Simulation summary

Task: estimate the r2SCAN+rVV10 result for the etch step *RuO2Cl + *Cl → RuO2Cl2(g) (the Ru is an adatom, and takes Cl from the terrace) on Ru(101̄0) with its terrace covered by 1.1 Cl per nm² (0.92 nm² cell) (remark: r2SCAN+rVV10's magnetism here may be an artefact).
Answer: qTS(Cl) of the reacting atom (Bader) -0.49 e